- Li4AgInSn2 in No. 166, +1.5% [11-20] uniaxial strain, lateral dimensions fixed: PBE electronic density of states near the Fermi level (within about 0.2 eV) 0.338 states/eV per atom, E_strain 0.899 meV per atom, axial stress under uniaxial loading (tensile positive) 1.183 GPa
- Ni3Si in Pm-3m, on the lattice of Ni3Ge: PBEsol (remark: doubtful) electronic density of states near the Fermi level (within about 0.2 eV) 0.484 states/eV per atom
- Y2VAs2O2 in No. 187, P = 2.5 GPa: optB88-vdW electronic density of states near the Fermi level (within about 0.2 eV) 0.449 states/eV per atom, spin polarization ratio near the Fermi energy 55.20 %, largest on-site spin moment 1.586 μB
- HgCl in Pm-3m: PBEsol+D3(BJ) electronic density of states near the Fermi level (within about 0.2 eV) 0.746 states/eV per atom, average band velocity magnitude at EF 4.534 10⁵ m/s, relative energy E_rel (reference: I4/mmm structure) 393.2 meV per atom
- FeIr2Sn3 in Cmmm: AM05 electronic density of states near the Fermi level (within about 0.2 eV) 0.909 states/eV per atom, spin polarization ratio near the Fermi energy -66.66 %, largest on-site spin moment 1.668 μB
- AlB2-type HfB2, -1.6% uniaxial strain parallel to [0001]: PBEsol electronic density of states near the Fermi level (within about 0.2 eV) 0.102 states/eV per atom, E_strain 3.468 meV per atom, axial stress under uniaxial loading (tensile positive) -6.974 GPa
- Fe2PtNi in No. 10, -1.5% uniaxial strain parallel to [010]: LDA electronic density of states near the Fermi level (within about 0.2 eV) 0.929 states/eV per atom, spin polarization ratio near the Fermi energy -41.30 %, largest on-site spin moment 2.741 μB
- TiNbCN in R3m: rev-vdW-DF2 electronic density of states near the Fermi level (within about 0.2 eV) 0.353 states/eV per atom, average band velocity magnitude at EF 6.116 10⁵ m/s
- B2 CoAl in No. 221: PBEsol electronic density of states near the Fermi level (within about 0.2 eV) 0.409 states/eV per atom, average band velocity magnitude at EF 2.930 10⁵ m/s
- AuCuSn2 in No. 58, +2% uniaxial strain parallel to [010]: PBEsol electronic density of states near the Fermi level (within about 0.2 eV) 0.330 states/eV per atom
- OsCo in No. 221, fixed FeCo cell: PBEsol electronic density of states near the Fermi level (within about 0.2 eV) 1.544 states/eV per atom, average band velocity magnitude at EF 3.221 10⁵ m/s, spin polarization ratio near the Fermi energy -55.89 %, elastic stiffness coefficient c11 361.9 GPa, elastic stiffness coefficient c12 614.6 GPa, elastic stiffness coefficient c44 315.4 GPa
- alpha-Sn in No. 227, (001) in-plane biaxial strain of -1%: PBE+D3(BJ) electronic density of states near the Fermi level (within about 0.2 eV) 0.061 states/eV per atom, E_strain 1.272 meV per atom, avg. in-plane stress (+ = tension) -0.587 GPa
- In2Al2NAs3 in No. 6, +2.4% uniaxial strain parallel to [100]: PBEsol+D3(BJ) electronic density of states near the Fermi level (within about 0.2 eV) 0.086 states/eV per atom
- HfZrAlN3 in No. 156: r²SCAN+rVV10 electronic density of states near the Fermi level (within about 0.2 eV) 0.161 states/eV per atom
- TiNiGe2 in Pmn21, -2.25% uniaxial strain along [100]: PBE electronic density of states near the Fermi level (within about 0.2 eV) 0.478 states/eV per atom, E_strain 3.229 meV per atom, axial stress under uniaxial loading (tensile positive) -3.026 GPa
- Mo2Rh2Cu in No. 107: PBEsol electronic density of states near the Fermi level (within about 0.2 eV) 0.798 states/eV per atom